First-principles data

- F_O in low-density a-InGaZnO4 (4.75 g/cm³), averaged over 4 sites with the defect anion coordinated by 1 In and 1 Ga, EF at the CBM, referenced to ½F2 and ½O2: HSE06 hybrid DFT (remark: a learned potential made the glass; not checked against measurements; some of its traps are shallow in r2SCAN, and may ionise in a larger cell) energy required to form the defect in charge state -1 -0.15 eV
- MeCp adsorbed on Sc/Si-terminated ScSi(010) (axes c < a < b): r²SCAN+rVV10//rev-vdW-DF2 (remark: the same calculation in rev-vdW-DF2 missed its lab check) formation energy ΔEf with respect to gaseous CH4 and H2 5.01 eV
- Rh(CH3C(O)CHC(CH2)O)(acac)2 adsorbed on Rh(111) precovered with 23.5 B per nm², 1.57 nm² cell, acac: acetylacetonate: r²SCAN+rVV10//rev-vdW-DF2 (remark: the same calculation in rev-vdW-DF2 missed its lab check on clean surfaces; the surface itself rearranges; the layer rearranges into a higher form than its reference, and a lower one may exist; the layer has a lower arrangement that the search missed; the search may have missed a lower arrangement of the layer; the slab's lower magnetic state isn't used) formation energy relative to Rh(s), CH4(g), H2O(g) and H2(g) 14.55 eV, change in adsorption energy relative to the clean surface (positive = weaker binding) 0.10 eV
- AlH(CH3CH(CH3)O) adsorbed on Al-terminated Al3Ti(110): rev-vdW-DF2 (remark: this method missed its lab check) formation energy relative to Al(s), CH4(g), H2O(g) and H2(g) 0.00 eV
- interstitial F in amorphous In-Ga-Zn oxide (In:Ga:Zn = 2:1:3), at a site where it rests at charge -1 as a fluoride ion, with F bonded to Zn at 2.02 Å, In at 2.14 Å, Zn at 2.40 Å, Fermi level at the conduction band minimum, against ½F2: DD-PBE0 (remark: a learned potential made the glass; not checked against measurements; one site in one model) energy required to form the defect in charge state -1 -3.64 eV
- CH3C(CH3)N on Si-terminated hexagonal MoSi2(10-11): RPBE//rev-vdW-DF2 (remark: the same calculation in rev-vdW-DF2 missed its lab check) E_f [CH4(g)/NH3(g)/H2(g) reference] 2.79 eV
- interstitial fluorine in amorphous indium gallium zinc oxide (In:Ga:Zn = 1:1:2), site where it relaxes to a fluoride ion in the -1 charge state, F coordinated to two Zn (2.03, 2.14 Å) and one In (2.20 Å), Fermi level at the CBM, referenced to ½F2: HSE06 hybrid DFT (remark: a learned potential made the glass; not checked against measurements; one site in one model) energy required to form the defect in charge state -1 -3.79 eV
- cyclo-CCHCH(O)CHCH_ads at the Mo(321) surface: r²SCAN+rVV10//rev-vdW-DF2 (remark: the same calculation in rev-vdW-DF2 missed its lab check) E_f [H2O(g)/CH4(g)/H2(g) reference] 4.32 eV
- an O vacancy near the interface of amorphous Al2O3 on amorphous InGaZnO4, 0.2 Å into the amorphous InGaZnO4 from interface 1, at a site bonded to 1 Al + 1 Ga + 1 Zn, Fermi level at the VBM of amorphous InGaZnO4, against O2 molecules: HISS (remark: one site in one model; a lower structure may be missing; not checked against measurements) formation energy of the +2 charge state -2.75 eV
- F at an interstitial site in amorphous In-Zn oxide (In:Zn = 2:1 at. ratio), site occupied as fluoride at defect charge -1, F sitting 2.04 and 2.26 Å from two Zn cations and 2.25 Å from one In, electron chemical potential at the CBM, ½F2 reference state: HSE06 hybrid DFT (remark: a learned potential made the glass; not checked against measurements; one site in one model) energy required to form the defect in charge state -1 -2.71 eV
- CF adsorbed on Co(0001): RPBE//rev-vdW-DF2 (remark: the same calculation in rev-vdW-DF2 missed its lab check) E_f [CH4(g)/HF(g)/H2(g) reference] 2.13 eV
- one H atom captured in an O vacancy in a-InGaZnO_x (In:Ga:Zn = 10:1:1), mean over 6 sites with 4 In around the site, Fermi level at the conduction band minimum, against ½O2 and ½H2: HSE06 hybrid DFT (remark: a learned potential made the glass; not checked against measurements) energy required to form the defect in charge state +1 2.68 eV
- adsorbed CH2CHC on Si-terminated C54-TiSi2(111): rev-vdW-DF2 (remark: this method missed its lab check) formation energy ΔEf with respect to gaseous CH4 and H2 3.33 eV
- CCHC(C)CO adsorbed on Ru(10-11): rev-vdW-DF2 (remark: this method missed its lab check) E_f [CH4(g)/H2O(g)/H2(g) reference] 5.32 eV
- adsorbed N(CH3)2 on N/Ti-terminated TiN(100): optB88-vdW//rev-vdW-DF2 (remark: the same calculation in rev-vdW-DF2 missed its lab check) E_f [CH4(g)/NH3(g)/H2(g) reference] 1.10 eV
- Al(C2H5)(dmap) adsorbed on Al-terminated θ-CuAl2(001), dmap: 1-dimethylamino-2-propoxide: r²SCAN+rVV10//rev-vdW-DF2 (remark: the same calculation in rev-vdW-DF2 missed its lab check) ΔEf (vs. Al(s), CH4(g), H2O(g), NH3(g), H2(g)) 3.59 eV
- molecular N2 interstitial defect in amorphous GaZnO (Ga/Zn = 2/1), at a site next to a void, relaxing in charge state 0 to molecular N2 with one N not bonded to any metal and the other bonded to Zn at 2.20 Å, Fermi level at the CBM, relative to N2 gas: HISS (remark: a learned potential made the glass; not checked against measurements; without dispersion; one site in one model) energy required to form the defect in charge state 0 1.20 eV
- Mo(HCl)(NH)Cl2 on Mo/N-terminated β-Mo2N(001): r²SCAN+rVV10//rev-vdW-DF2 (remark: the same calculation in rev-vdW-DF2 missed its lab check; some starts fell apart, so it may be short-lived) formation energy relative to Mo(s), HCl(g), NH3(g) and H2(g) -4.09 eV
- CH2CH* on Si-terminated t-WSi2(112): rev-vdW-DF2 (remark: this method missed its lab check) formation energy ΔEf with respect to gaseous CH4 and H2 1.65 eV
- a Si vacancy near the interface of SiO2 on Si(001) under 1.5% biaxial compression, 7.7 Å into the Si from interface 1, at a site bonded to 4 Si, Fermi level at the VBM of Si, against Si: r2SCAN meta-GGA (remark: one site in one model; not checked against measurements) formation energy of the +2 charge state 4.16 eV, formation energy of the +1 charge state 3.74 eV, formation energy of the 0 charge state 3.56 eV, formation energy of the -1 charge state 3.94 eV, formation energy of the -2 charge state 4.58 eV
- CHC adsorbed on Ru/Si-terminated CsCl-type RuSi(110): r²SCAN+rVV10//rev-vdW-DF2 (remark: the same calculation in rev-vdW-DF2 missed its lab check) formation energy ΔEf with respect to gaseous CH4 and H2 3.53 eV
- interstitial oxygen near the interface between amorphous HfO2 and the underlying amorphous InGaZnO4, 1.4 Å from interface 1 in a-InGaZnO4, bonded to 1 O for q = +2 and to 1 Ga + 3 Zn for q = -2, EF at the VBM of a-InGaZnO4, relative to O2 molecules: HISS (remark: one site in one model; includes a wider rearrangement of the stack; the defect moves or rebonds away from this site; not converged with the cell's size; not checked against measurements) formation energy of the +2 charge state -3.45 eV
- adsorbed Ir(PF3)3 on Al/Ir-terminated IrAl(110): rev-vdW-DF2 (remark: this method missed its lab check) formation energy relative to Ir(s), HF(g), PH3(g) and H2(g) -7.59 eV
- adsorbed Sc(C2H4)Br2 on Al/Sc-terminated Al3Sc(111): optB88-vdW//rev-vdW-DF2 (remark: the same calculation in rev-vdW-DF2 missed its lab check) formation energy relative to Sc(s), HBr(g), CH4(g) and H2(g) -3.95 eV